Task: estimate the r²SCAN+rVV10 result for an N atom (in C6H18HfN3; bonded to 2 C and Hf, and to Ru of the surface) of the adsorbed product of the step Hf(NMe2)4 → Hf(NMe2)3* + NMe2* on O-precovered Ru(0001) (0.25 ML, hcp sites, 2×2) (θ = 0.99 nm⁻²) (remark: the product may have lower forms).
Answer: shortest bond length N-C 1.47 Å, longest bond length N-C 1.48 Å, bond length N-Hf 2.13 Å, bond length N-Ru (to the surface) 2.35 Å and height above the adsorbate-free surface's top heavy atom 1.3 Å

Task: estimate the r²SCAN+rVV10 result for an N atom (bonded to 2 C and Si, and to In of the surface) of intact adsorbed SiH3(NiPr2) on clean amorphous InGaZnO4 surface (θ = 0.86 nm⁻²) (remark: one small patch, and a learned potential made the glass; partly dissociated, with a bond stretched by over 18%; at best metastable, as a reacted form is lower; a bond of the surface opens).
Answer: shortest bond length N-C 1.50 Å, longest bond length N-C 1.51 Å, bond length N-Si 1.95 Å, bond length N-In (to the surface) 2.21 Å and height above the adsorbate-free surface's top heavy atom 1.3 Å

Q: What does r²SCAN+rVV10 give for an N atom (in C7H12NZr; bonded to 2 C and Zr) of the adsorbed product of the step O-Zr(C5H5)(NMe2)2* → O-ZrH(C5H5)(NMe2)* + MeN=CH2 (earlier: ZrCp(NMe2)3 binds at O-H and loses NMe2 as HNMe2) on α-cristobalite SiO2(101) slab with single (Q3) silanols at a coverage of 4.9 nm⁻² (θ = 0.61 nm⁻²) (remark: the product may have lower forms)?
A: The shortest bond length N-C is 1.44 Å, the longest bond length N-C is 1.46 Å, the bond length N-Zr is 2.02 Å and the height above the adsorbate-free surface's top heavy atom is 2.8 Å.

Task: estimate the r²SCAN+rVV10 result for an N atom (in C6H18HfN3; bonded to 2 C and Hf, and to Hf of the surface) of the adsorbed product of the step O-H* + Hf(NMe2)4 → O-Hf(NMe2)3* + HNMe2 on (001)-oriented monoclinic HfO2 after surface hydroxylation (7.6 × 10¹⁴ OH/cm² in bridging sites) (θ = 0.95 nm⁻²) (remark: the product may have lower forms).
Answer: shortest bond length N-C 1.47 Å, longest bond length N-C 1.48 Å, bond length N-Hf 2.18 Å, bond length N-Hf (to the surface) 2.44 Å and height above the adsorbate-free surface's top heavy atom 1.3 Å